Calculated properties

AsBa2GePd6 [#166] by DFT-HSE06 → calculated band gap 0.00 eV
FeCu3Ni3 [R3m] by BEEF-vdW → electronic DOS in a window of about ±0.2 eV centered on the Fermi energy 0.902 states/eV per atom, spin polarization ratio near the Fermi energy -58.86 %, highest spin magnetic moment among all atomic sites 2.492 Bohr magnetons
InSc2CSn [P4/mmm] by r2SCAN-L → formation enthalpy -0.37 eV per atom
Ge3SiTi2 [#5] by DFT-PBEsol → average volume per atom 15.1 A^3/atom